{"formula": "BaAg2SiS4", "sg": "I-42m", "xc": "r2SCAN+rVV10", "density [g/cm³]": 4.67, "energy above competing phases [meV/atom]": -25, "cohesive energy [eV/atom]": 4.28}
{"formula": "TlPb3BiO5", "sg": "P4/nmm", "xc": "HSE06", "computed band gap [eV]": 0.60}
{"formula": "AcSI", "sg": "P21/c", "xc": "HSE06", "computed band gap [eV]": 3.83}
{"formula": "Ra2MgS3", "sg": "Pnma", "xc": "r2SCANh", "formation energy [eV per atom]": -2.11}
{"formula": "TbPdCu4", "sg": "F-43m", "xc": "PBE", "density [g/cm³]": 9.67, "energy above competing phases [meV/atom]": -31, "states at Fermi level [per eV per atom]": 0.66}
{"formula": "SmPdSb", "sg": "P63mc", "xc": "PBE", "density [g/cm³]": 8.89, "energy above competing phases [meV/atom]": 31, "states at Fermi level [per eV per atom]": 0.12}
{"formula": "Hf2WRe3", "sg": "P63/mmc", "xc": "PBE", "formation energy [eV per atom]": -0.33}
{"formula": "LiZrIrSn", "sg": "P63mc", "xc": "HSE06", "computed band gap [eV]": 0.00}